DFT results

r2SCAN+rVV10 gives an O atom (in C5H13OSi; bonded to C and Si; accepting 2 H bonds from O) of the adsorbed product of the step O-SiMe2(NMe2)* + iPrOH → O-SiMe2(OiPr)* + HNMe2 (earlier: SiMe2(NMe2)2 binds at O-H and loses NMe2 as HNMe2) on α-cristobalite SiO2(101) slab with single (Q3) silanols at a coverage of 4.9 nm⁻² (coverage 0.61 per nm²) (remark: the product may have lower forms) an internuclear distance of the oxygen-carbon bond of 1.46 Å, an internuclear distance of the oxygen-silicon bond of 1.68 Å, a shortest H···acceptor distance among hydrogen bonds accepted from O of 1.79 Å and a perpendicular height above the outermost heavy atom of the adsorbate-free substrate of 1.3 Å.